Calculated properties

According to DD-r²SCANH with spin-orbit coupling, tetragonal GaBe₂PN₄ (space group No. 82) has a calculated band gap of 6.04 eV.